With DFT (r2SCAN), we obtain for Al3GaGe2O10 in Cm an alloy formation enthalpy from the Cmcm parent compounds Ga2GeO5 and Al2GeO5 of 5.932 meV per atom.
With TM, we obtain for ordered Al0.5Ga1.5GeO5 in #8 (remark: doubtful: it includes the strain energy of another functional's geometry) an alloy formation enthalpy from the Cmcm parent compounds Ga2GeO5 and Al2GeO5 of 4.629 meV per atom.